DFT results

LAK on r²SCAN geometries gives an In atom (bonded to 5 O; 2.60 Å from the defect) at interstitial H (charge +1; as a hydroxyl; nearest metals Zn at 2.2 Å, Ga at 2.5 Å, In at 2.6 Å, In at 2.9 Å and In at 2.9 Å) in amorphous In-Ga-Zn-O (In:Ga:Zn = 3:1:2) (remark: such values missed their lab check, which had only other elements; a learned potential made the glass; the sign means little, as η is near 1) a quadrupole coupling C_Q of ¹¹⁵In of 168 MHz.
r²SCAN predicts that an In atom (bonded to 6 O at 2.05 to 2.50 Å) in amorphous InGaZnO4 with a low mass density of 5.24 g cm⁻³ (defect-free, quenched sample 8) (remark: such values missed their lab check, which had only other elements; a learned potential made the glass) has a quadrupole coupling C_Q of ¹¹⁵In of 319 MHz and a field-gradient asymmetry η of 0.64.
HSE06 on r²SCAN geometries gives an In atom (bonded to 4 O; to 5 O without the defect; 3.97 Å from the defect) at an O vacancy holding one H (charge +1; as H on metal; the missing O was bonded to 1 In, 1 Ga and 2 Zn; nearest metals Zn at 2.0 Å, Zn at 2.0 Å, Ga at 2.2 Å, In at 2.9 Å and Zn at 3.1 Å) in amorphous In-Ga-Zn-O (In:Ga:Zn = 2:1:2) (remark: such values missed their lab check, which had only other elements; a learned potential made the glass; includes a lasting rearrangement of the glass) a quadrupole coupling C_Q of ¹¹⁵In of -276 MHz.
HSE06 on r²SCAN geometries predicts that an In atom (bonded to 5 O and 1 H; to 5 O without the defect; 1.99 Å from the defect) at an O vacancy holding one H (charge -1; as H on metal; the missing O was bonded to 4 In; nearest metals In at 2.2 Å, In at 2.4 Å, In at 2.5 Å, In at 2.6 Å and In at 2.6 Å) in amorphous In-Ga-Zn-O (In:Ga:Zn = 10:1:1) (remark: such values missed their lab check, which had only other elements; a learned potential made the glass; it may ionize in a larger cell; metals trap two of the electrons, and in HSE06 such forms are almost never as stable as charge +1; the sign means little, as η is near 1) has a quadrupole coupling C_Q of ¹¹⁵In of -165 MHz.
HSE06 on r²SCAN geometries predicts that an In atom (bonded to 6 O; 2.60 Å from the defect) at interstitial H (charge +1; as a hydroxyl; nearest metals In at 2.6 Å, In at 2.6 Å, In at 3.0 Å, Ga at 3.2 Å and In at 3.8 Å) in amorphous In-Ga-Zn-O (In:Ga:Zn = 3:1:1) (remark: such values missed their lab check, which had only other elements; a learned potential made the glass) has a quadrupole coupling C_Q of ¹¹⁵In of 278 MHz.
HSE06 on r²SCAN geometries gives an In atom (bonded to 4 O; 3.20 Å from the defect) at an O vacancy holding one H (charge +1; as H on metal; the missing O was bonded to 3 In and 1 Ga; nearest metals Ga at 1.9 Å, In at 2.2 Å, In at 2.5 Å, In at 2.8 Å and In at 3.2 Å) in amorphous In-Ga oxide (In:Ga = 1:1) (remark: such values missed their lab check, which had only other elements; a learned potential made the glass) a quadrupole coupling C_Q of ¹¹⁵In of 286 MHz.
LAK on r²SCAN geometries gives an In atom (with a share of the trapped electrons; neighbours O at 2.14, 2.19, 2.22, 2.29 and 2.53 Å; nearest metal Zn at 2.85 Å; 1.84 Å from the defect) at an O vacancy (charge 0; the missing O was bonded to 3 In and 1 Zn; nearest metals In at 1.8 Å, In at 2.0 Å, Zn at 2.1 Å, In at 2.6 Å and Ga at 3.3 Å) in amorphous In-Ga-Zn-O (In:Ga:Zn = 2:1:1) (remark: such values missed their lab check, which had only other elements; a learned potential made the glass) a quadrupole coupling C_Q of ¹¹⁵In of -169 MHz and a field-gradient asymmetry η of 0.42.
HSE06 on r²SCAN geometries predicts that an In atom (with a share of the trapped electrons; neighbours O at 2.16, 2.34, 2.40 and 2.64 Å; nearest metal Ga at 2.94 Å; 2.52 Å from the defect) at an O vacancy holding one H (charge -1; as H on metal; the missing O was bonded to 1 In and 2 Ga; nearest metals Ga at 1.9 Å, In at 2.5 Å, Ga at 2.7 Å, In at 3.0 Å and In at 3.6 Å) in amorphous In-Ga-Zn oxide (In:Ga:Zn = 1:2:1) (remark: such values missed their lab check, which had only other elements; a learned potential made the glass; metals trap two of the electrons, and in HSE06 such forms are almost never as stable as charge +1; includes a lasting rearrangement of the glass) has a quadrupole coupling C_Q of ¹¹⁵In of -406 MHz and a field-gradient asymmetry η of 0.53.
r²SCAN gives an In atom (bonded to 5 O at 2.09 to 2.35 Å) in amorphous In-Ga-Zn-O (In:Ga:Zn = 3:2:1) (defect-free, quenched sample 2) (remark: such values missed their lab check, which had only other elements; a learned potential made the glass) a quadrupole coupling C_Q of ¹¹⁵In of 82 MHz and a field-gradient asymmetry η of 0.67.
r²SCAN gives an In atom (bonded to 5 O; 2.81 Å from the defect) at interstitial H (charge +1; as a hydroxyl; nearest metals In at 2.4 Å, In at 2.7 Å, In at 2.8 Å, In at 2.9 Å and In at 3.3 Å) in indium zinc oxide (amorphous, 2 In per 1 Zn) (remark: such values missed their lab check, which had only other elements; a learned potential made the glass) a quadrupole coupling C_Q of ¹¹⁵In of 155 MHz and a field-gradient asymmetry η of 0.69.
r²SCAN predicts that an In atom (bonded to 6 O at 2.10 to 2.29 Å) in amorphous In-Ga-Zn-O (In:Ga:Zn = 4:2:3) (defect-free, quenched sample 5) (remark: such values missed their lab check, which had only other elements; a learned potential made the glass) has a quadrupole coupling C_Q of ¹¹⁵In of -157 MHz and a field-gradient asymmetry η of 0.34.
HSE06 on r²SCAN geometries gives an In atom (bonded to 5 O; 3.93 Å from the defect) at interstitial H (charge -1; as H on metal; nearest metals Zn at 1.7 Å, In at 2.1 Å, Ga at 2.2 Å, In at 3.2 Å and In at 3.7 Å) in amorphous In-Ga-Zn oxide (In:Ga:Zn = 4:1:1) (remark: such values missed their lab check, which had only other elements; a learned potential made the glass; usually not the lowest form at this charge; includes a lasting rearrangement of the glass) a quadrupole coupling C_Q of ¹¹⁵In of 236 MHz.